B2GP-PLYP-D3(BJ)//ωB97X-D3(BJ) run on C₂H₃⁻ formation by dissociative electron capture in gaseous PH₂(vinyl) with loss of neutral PH₂ (remark: not checked against measurements) finished: E_th (thermochemical, 0 K) = 2.79 eV
PBE0-D3(BJ)//ωB97X-D3(BJ) run on gas-phase dissociative electron attachment e⁻ + Zr(NH2)(NMe2) → Zr(NH2) + NMe2⁻ (remark: not checked against measurements; a ground state's spin is unsure) finished: E_th (thermochemical, 0 K) = 3.43 eV
r2SCAN-D4//ωB97X-D3(BJ) run on gas-phase dissociative electron attachment e⁻ + AuMe(PMe3) → Au(PMe3)⁻ (as loosely held pieces) + CH3 (remark: not checked against measurements) finished: E_th (thermochemical, 0 K) = 2.03 eV
B2GP-PLYP-D3(BJ)//ωB97X-D3(BJ) run on the gas-phase dissociative ionization e⁻ + Se(vinyl)Cl → SeCl⁺ + C2H3 + 2 e⁻ (remark: not checked against measurements) finished: E_th (thermochemical, 0 K) = 12.30 eV